| Compound | Case | Theory | Remark | Shortest bond from adsorbate N to surface Ru [Å] | N-H bond length within the adsorbate [Å] | N-N bond length within the adsorbate [Å] |
|---|---|---|---|---|---|---|
| NH2NH adsorbed on Ru(10-15) precovered with 2.2 tmm per nm² | 1.35 nm² cell, tmm: trimethylenemethane | rev-vdW-DF2 | the layer rearranges into a lower form than its reference; the search may have missed a lower arrangement of the layer | 2.13 | 1.03 | 1.45 |